DFT results

HSEsol predicts that rock salt silver bromide (space group Fm-3m, cubic) has an ε_inf of 5.15. In the lab, it shows an electronic permittivity of 4.6 (from n squared).